First-principles data

Crystal & Space group & System & Theory & Remark & Result \\
\hline
Ti$_{3}$TaGe$_{2}$Si$_{6}$ & No. 21 & neutral Vac$_{\mathrm{Ti}}$ (next to 4 Ge and 6 Si), 48-atom simulation cell & PBEsol & - & density of states within about 0.4 eV of the Fermi level 0.310 states/eV per atom \\
ZrSHBr & No. 160 & isolated sheet, thickness 1 layer & HSEsol & doubtful & ionization energy 7.30 eV \\
LiMnO$_{2}$ (lithium manganese dioxide) & No. 70 & neutral O$_{\mathrm{i}}$, 32-atom cell, chemical potentials of the pure elements & r²SCAN+rVV10 & - & formation energy 2.09 eV \\
Ti3VC2N2 & C2/m & (010) surface, 7.5 Å film & r2SCAN & - & mean distance to the nearest neighbour 1.999 Å; distance between the film's outermost nuclei 6.097 Å; shortest distance between two atoms 1.907 Å \\
Sc$_{2}$RuPd & No. 123 & - & HSE06 & - & density of states within about 0.2 eV of the Fermi level 0.268 states/eV per atom; mean Fermi velocity 5.654 10⁵ m/s \\
BaIr$_{2}$Sn$_{2}$ & No. 70 & - & MS0 & doubtful: it includes the strain energy of another functional's geometry & formation energy -0.38 eV per atom \\
Pt3Cu4 & R3m & (11-20) surface, 6.7 Å film & HSE06 & doubtful: it includes the strain energy of another functional's geometry & surface energy 1.85 J/m² \\
Y2ScIn3Se6 & C2/m & - & PBEsol & - & shear modulus (Hill average) 26.08 GPa; Young's modulus (Hill average) 65.34 GPa; Poisson's ratio (Hill average) 0.253; longitudinal speed of sound in a polycrystal 3.784 km/s; transverse speed of sound in a polycrystal 2.176 km/s \\
Nb (niobium metal) & - & (001)-cut slab, around 14 Å in thickness & HSE06 & - & theoretical band gap 0.00 eV \\
PdZn$_{5}$ & No. 189 & neutral Vac$_{\mathrm{Zn}}$ (next to 3 Pd and 9 Zn), 36-site supercell, μ_Pd at the Pd-rich limit & MACE-MPA-0 (machine-learned potential) & - & formation energy 0.37 eV \\
NbNi$_{2}$Si$_{2}$ & No. 139 & Co$_{\mathrm{Ni}}$, 1/10 substitution & HISS & - & density of states within about 0.4 eV of the Fermi level 0.260 states/eV per atom; spin polarisation near the Fermi level -3.85 %; net spin moment of the cell 2.386 μB; largest spin moment on one atom 1.627 μB \\
CaRhZn$_{2}$ & No. 63 & - & r²SCAN+SOC & - & formation energy -0.44 eV per atom \\
Ni3GaB & R-3m & - & HSE06 & - & theoretical band gap 0.00 eV \\
CoAl2Si2 & C2/m & (010) surface, 5.5 Å film & r2SCAN & - & mean distance to the nearest neighbour 2.319 Å; distance between the film's outermost nuclei 4.035 Å; shortest distance between two atoms 2.222 Å \\
MgPtPd$_{2}$ & No. 123 & Cu$_{\mathrm{Pd}}$, 1/16 substitution & HSE06 & - & density of states within about 0.4 eV of the Fermi level 0.550 states/eV per atom \\
MnCo$_{3}$Al$_{4}$ & No. 123 & - & PBEsol & - & volume 11.5 Å³ per atom \\